{"formula": "ordered Cd0.5Mg0.5S", "sg": "P3m1, No. 156", "case": "Ag substituting for Cd, 1 in 9", "xc": "DFT-PBEsol", "remark": "doubtful: the moment doesn't fit the electron count, so bands are partly filled on this k-mesh", "calculated width of the largest electronic gap close to EF [eV]": 1.662, "calculated energy of the lowest unoccupied state relative to the highest occupied state [eV]": 0.000}
{"formula": "WPtTe4", "sg": "P2_1/m, No. 11", "xc": "r2SCAN+D3(BJ)", "electronic DOS in a window of about ±0.4 eV centered on the Fermi energy [states/eV per atom]": 0.351}
{"formula": "KNaTaNbO6", "sg": "Pmmm, No. 47", "xc": "DFT-PBE", "remark": "doubtful: the cell and its end members may not have kept one structure", "ΔE_mix vs. P4/m Na2TaNbO6 and P4/m K2TaNbO6 [meV per atom]": 6.057}
{"formula": "delta′-dititanium nitride", "sg": "I4_1/amd, No. 141", "case": "neutral Ti self-interstitial, 30-atom cell", "xc": "DFT-PBEsol", "displacement d_max of the most displaced host atom [Å]": 0.946}
{"formula": "ordered Zn0.5Cd0.5Te", "sg": "P-4m2, No. 115", "xc": "DFT (LDA)", "ρ_calc [g/cm^3]": 5.993, "mean nearest-neighbor separation [Å]": 2.656, "mean Zn–neighbor distance (4 nearest neighbors) [Å]": 2.620, "mean Cd–neighbor distance (4 nearest neighbors) [Å]": 2.766}
{"formula": "PtNiGeSi", "sg": "P2_1/m, No. 11", "case": "(010) surface plane, 7.2 Å film", "xc": "DFT-PBE", "surface formation energy [J/m^2]": 1.39}
{"formula": "Al2NP", "sg": "R3m, No. 160", "case": "(11-20) surface plane, 8.6 Å film", "xc": "DFT-PBEsol", "surface formation energy [J/m^2]": 0.53}
{"formula": "GaS", "case": "neutral Ga vacancy in a sheet, 36-atom cell, S-rich", "xc": "DFT-PBE", "remark": "doubtful: it includes the strain energy of another functional's geometry", "formation energy [eV]": 1.59}
{"formula": "KAgBr2", "sg": "P-3m1, No. 164", "case": "neutral vacant Ag site, 36-atom cell", "xc": "DFT-PBEsol", "mean radial displacement of the defect's first coordination shell (positive outward) [Å]": 0.165, "displacement d_max of the most displaced host atom [Å]": 0.253}
{"formula": "YMn6Sn4Ge2", "sg": "P6/mmm, No. 191", "xc": "DFT-PBEsol", "remark": "doubtful: it includes the strain energy of another functional's geometry", "E_f [eV/atom]": -0.26}
{"formula": "MgZnO2", "sg": "Cm", "case": "neutral Mg vacancy (site 1 of 3), 24-atom cell", "xc": "DFT-PBEsol", "total spin magnetic moment of the cell [μ_B]": 2, "largest single-site spin moment (m_max) [μ_B]": 0.343}
{"formula": "ordered Sn0.5Ge0.5", "sg": "P-6m2, No. 187", "xc": "DFT-PBEsol", "calculated band gap [eV]": 0.00}
{"formula": "Heusler LiIrGa2", "case": "(110) surface plane, 8.5 Å film", "xc": "PET-OMAD-S (machine-learned potential)", "surface formation energy [J/m^2]": 0.99}
{"formula": "CeNi2SiGe", "sg": "I4mm", "case": "(100) surface, 8.2 Å film", "xc": "DFT-PBE", "electronic DOS in a window of about ±0.2 eV centered on the Fermi energy [states/eV per atom]": 1.787}
{"formula": "silver bifluoride", "sg": "R-3m, No. 166", "case": "(11-20) surface plane, 3.7 Å film", "xc": "HSE03", "calculated smallest valence-to-conduction band gap at the same k-point [eV]": 4.161}
{"formula": "Mg2ZnO3", "sg": "I4/mmm, No. 139", "case": "(001) surface plane, 12.7 Å film", "xc": "DFT-PBEsol", "VBM depth below vacuum [eV]": 4.52}
{"formula": "NiPdSi2", "sg": "P2_1, No. 4", "case": "(100) surface plane, 13.5 Å film", "xc": "DFT-r2SCAN", "mean nearest-neighbor separation [Å]": 2.352, "vertical distance between the film's topmost and bottommost nuclei [Å]": 12.46, "smallest interatomic separation [Å]": 2.304}
{"formula": "Ga6P3AsSb2", "sg": "Pm, No. 6", "xc": "PBE0", "calculated width of the largest electronic gap close to EF [eV]": 1.412, "calculated energy of the lowest unoccupied state relative to the highest occupied state [eV]": 1.412}
{"formula": "ordered Cd0.75Hg0.25Te", "sg": "P-43m, No. 215", "xc": "DFT-r2SCAN", "average volume per atom [Å³/atom]": 35.3}
{"formula": "RbKRe4As4", "sg": "C2/m", "case": "(010) surface, 5.9 Å film", "xc": "DFT (LDA)", "surface formation energy [J/m^2]": 1.58}
{"formula": "InGa5Te6", "sg": "Cm, No. 8", "case": "two-dimensional (2D) nanosheet, 2 layers", "xc": "PET-OMat-S+D3(BJ) (machine-learned potential)", "cleaving energy [J/m^2]": 0.31}
{"formula": "B1 yttrium antimonide", "case": "La substituting for Y, 1 in 16", "xc": "DFT-PBE", "electronic DOS in a window of about ±0.4 eV centered on the Fermi energy [states/eV per atom]": 0.159}
{"formula": "FeNiB2", "sg": "Pmn2_1, No. 31", "xc": "DFT-PBE", "remark": "doubtful", "electronic DOS in a window of about ±0.2 eV centered on the Fermi energy [states/eV per atom]": 0.432}
{"formula": "NaGaTe2", "sg": "I4/mcm", "case": "(101) surface, 7.8 Å film", "xc": "PET-OMat-S (machine-learned potential)", "surface formation energy [J/m^2]": 0.29}